GeF2 in P212121 / hybrid DFT (HSE06) / calculated band gap 5.2 eV
Y3P2Te in P63/mmc / r²SCAN+rVV10 / reflectance (450 nm) 31 % / reflectance (550 nm) 27 % / reflectance (633 nm) 25 % / reflectance (650 nm) 24 %
La2CoFeO6 in R-3 / r²SCAN+U / shear modulus 82.4 GPa / Young's modulus 214 GPa / Poisson ratio 0.30 / density 7.01 g/cm³ / hydrostatic bulk modulus 179 GPa / universal anisotropy index 0.23
orthorhombic C₈H₉IO₂ in Cmc2₁, orthorhombic / r²SCAN+rVV10 shifted to the HSE06 gap / onset of direct absorption at 1 per μm 4.70 eV / calculated onset above band gap 0.18 eV / onset of direct absorption at 10 per μm 4.73 eV / direct absorption at 589 nm 0.00 per μm / efficiency of an ideal solar cell 0.5 μm thick by direct absorption 0.0 %
La6TeBr8 in R-3 / r²SCAN+rVV10 / mean Bader charge (La) 1.46 e / mean Bader charge (Te) -1.63 e / mean Bader charge (Br) -0.89 e
orthorhombic PdTl₂Br₃Cl in Amm2, orthorhombic / r²SCAN+rVV10 / energy above hull 11 meV/atom / cohesive energy 2.92 eV/atom / density 5.81 g/cm³ / formation energy with spin-orbit coupling -0.738 eV/atom
monoclinic Am₂RbCl₈ in C2/m, monoclinic / r²SCAN+rVV10 / plasma frequency 0.55 eV / rms Fermi velocity 0.71 ×10⁵ m/s / resistivity times mean free path 125 ×10⁻¹⁶ Ω m² / lowest plasma frequency 0.48 eV / highest plasma frequency 0.66 eV / resistivity times mean free path along best axis 92.3 ×10⁻¹⁶ Ω m²
orthorhombic AlY₄Si₃ in Pmm2, orthorhombic / DFT (r2SCAN) / unscreened plasma energy of free electrons 3.39 eV / least unscreened plasma energy over polarisations 1.73 eV / lowest plasmon 14.59 eV / sunlight absorbed by an opaque piece 53 % / daylight through a 10 nm film 32 % / width of hyperbolic range 0.00 eV
Sc5Rh6Ga in Immm / DFT (r2SCAN) / field gradient Vzz (Ga) -0.61 ×10²¹ V/m² / field gradient's asymmetry (Ga) 0.54 / quadrupole coupling size (Ga) 2.50 MHz / highest NQR line (Ga) 1.31 MHz
Ni2Pt2GeSi in P4mm / DFT (r2SCAN) / mean Bader charge (Ni) -0.11 e / mean Bader charge (Pt) -0.60 e / mean Bader charge (Ge) 0.42 e / mean Bader charge (Si) 1.00 e
Hf3TiN4 in Pm-3m / DFT (r2SCAN) / colour CIELAB (L*) 96 / colour CIELAB (a*) -6 / colour CIELAB (b*) 13 / colour CIELAB (C*) 14
monoclinic Ce₂Tl₃RbSe₆ in C2/m, monoclinic / r²SCAN+rVV10 / energy of formation -1.3 eV/atom
monoclinic Pu₂PaNa₃S₆ in C2/m, monoclinic / DFT (r2SCAN) / sizes of spin moments (with spin-orbit coupling, Pa) 0.94 μB / sizes of spin moments (with spin-orbit coupling, Pu) 4.78 μB / net spin moment (with spin-orbit coupling) 11.61 μB per formula unit
orthorhombic GaSc₆Si₂ in Immm, orthorhombic / DFT (r2SCAN) / elastic constant (C11) 135 GPa / elastic constant (C12) 50.7 GPa / elastic constant (C13) 53.6 GPa / elastic constant (C22) 144 GPa / elastic constant (C23) 51.3 GPa / elastic constant (C33) 141 GPa
monoclinic PbThAs₂O₈ in C2/m, monoclinic / r²SCAN shifted to the HSE06 gap + spin-orbit coupling / refractive index at long wavelengths 1.85 / electronic permittivity 3.42 / refractive index at 589 nm 1.89 / birefringence at long wavelengths 0.086 / birefringence at 589 nm 0.092 / Abbe number 34
tetragonal ZnLi₂At₄ in I4̄2m, tetragonal / r²SCAN+rVV10 / mean Bader basin volume (Li) 4.2 Å³ / mean Bader basin volume (Zn) 17.3 Å³ / mean Bader basin volume (At) 58.5 Å³
rhombohedral Mg₂TeS in R3m, rhombohedral / hybrid DFT (HSE06) / calculated least direct gap 2.36 eV / calculated band gap with spin-orbit coupling 2.06 eV / calculated least direct gap with spin-orbit coupling 2.06 eV
orthorhombic RhCdCsF₆ in Imma, orthorhombic / DFT (r2SCAN) / mean electron mass 2.00 m_e
monoclinic AuPdLa₂ in P2₁/m, monoclinic / DFT (r2SCAN) / colour CIELAB (L*) 74 / colour CIELAB (a*) 5 / colour CIELAB (b*) 6 / colour CIELAB (C*) 8
rhombohedral Zn₁₇HfCa in R3m, rhombohedral / DFT (r2SCAN) / calculated band gap with spin-orbit coupling 0.00 eV
rhombohedral Al₆PtY₂Si₄ in R3̄m, rhombohedral / DFT (r2SCAN) / nearest neighbours (Al–Si) 2.49 Å / nearest neighbours (Pt–Al) 2.52 Å / nearest neighbours (Y–Si) 2.94 Å
monoclinic Bi₂Pt₂Sr in P2₁/m, monoclinic / r²SCAN+rVV10 / width of hyperbolic range 0.00 eV / mean interband ε2 from 800 to 2500 nm 36
tetragonal Zn₃MgBa₂Si₄ in P4̄m2, tetragonal / DFT (r2SCAN) / nearest neighbours (Zn–Si) 2.55 Å / nearest neighbours (Mg–Si) 2.68 Å / nearest neighbours (Ba–Si) 3.39 Å
Sr2NiGa2 in C2/m / DFT (r2SCAN) / interband ε2 (0.5 eV) 69 / interband ε2 (0.75 eV) 40 / interband ε2 (1 eV) 27 / interband ε2 (1.25 eV) 20 / interband ε2 (1.5 eV) 17 / interband ε2 (2 eV) 13